At the r2SCAN meta-GGA level, Y3AlN2 [P63/mmc] shows an incompressibility of 109 GPa.